Simulation summary

crystal  space group  theory  remark  heat of formation [eV/atom]
Ti2CrAg  P4/mmm  AM05  doubtful: it includes the strain energy of another functional's geometry  0.0